First-principles data

| Compound | Space group | System | Theory | Computed smallest valence-to-conduction band gap at the same k-point [eV] |
|---|---|---|---|---|
| dolomite-type MgCdC2O6 | R-3 | -1.5% biaxial strain in the (0001) plane, other dimensions held | HSE06@PBE | 6.371 |
| MoNbO₈V | Cm | - | r2SCAN | 1.900 |
| ordered ScGa₀.₅Al₀.₅O₃ | Cm | - | PBEsol | 2.874 |
| KNaO | F4̄3m | under an applied pressure of 15 GPa | GW (G0W0@PBE) | 4.874 |
| ordered RbKSe₁.₅S₁.₅ | Cm | - | HSE06+D3(BJ) | 1.900 |
| InO₃Sc | R32 | -4.5% equibiaxial strain in (0001) | PBEsol0 | 5.617 |
| ordered Ga₀.₅Al₀.₅As | P3m1 | - | PBEsol | 0.707 |
| half-Heusler LuNiSb | - | +3.6% equibiaxial strain in (111) | PBE0 | 1.811 |